Computed values

Within r2SCAN+rVV10, a surface Ge atom (bonded to 2 Si and Ge, and to Cl of the adsorbate; 0.5 Å below the adsorbate-free surface's top heavy atom) beside reacted ClF3 (split into Cl (on Ge) and 3 × F (on Si)) on bare Si0.5Ge0.5(100), with buckled dimers (p(2×2)) (coverage 0.82 per nm²) (remark: one random arrangement of the alloy; other products may be lower) is found to have a shortest bond length Ge-Si of 2.41 Å, a longest bond length Ge-Si of 2.45 Å, a bond length Ge-Ge of 2.44 Å and a bond length Ge-Cl (to the adsorbate) of 2.17 Å.